InAl3B2P6 (P3m1) by HSE06 hybrid DFT -> calculated width of the largest electronic gap close to E$_{F}$ 0.218 eV, calculated highest occupied to lowest unoccupied eigenvalue gap 0.218 eV